Simulation summary

rev-vdW-DF2 gives subsurface interstitial F under the stepped Mo(321) surface (1.8 F atoms/nm², most stable site up to 2.15 Å deep) (remark: a host atom moved far off its site) a lowest of the three vibrational frequencies of F (host atoms fixed) of 181 cm^-1, a F vibrational frequency (second highest of three modes, frozen lattice) of 285 cm^-1 and a vibrational wavenumber of F in the frozen host (highest of its three modes) of 342 cm^-1.